DFT results

| formula | space group | theory | result |
|---|---|---|---|
| K4OsO6 | R-3c, No. 167 | DFT (r2SCAN) | basal-plane hole effective mass 21 m_e; hole effective mass along c 28 m_e |
| GaAsO4 | Cmcm | DFT (r2SCAN) | hole effective mass along [100] 0.88 m_e; hole effective mass along c 4.1 m_e; hole effective mass along b 9.8 m_e |
| Tl2TbErSe4 | P2/m, No. 10 | r2SCAN+rVV10 | effective mass of holes along c* 0.16 m_e; hole effective mass along b 0.45 m_e; hole effective mass along [100] 0.45 m_e |
| KCaCuH4 | P21/m, No. 11 | DFT (r2SCAN) | hole effective mass along b 2.2 m_e; effective mass of holes at 5° to the c-axis 5.0 m_e; hole mass 5° off the bc-plane normal 6.3 m_e |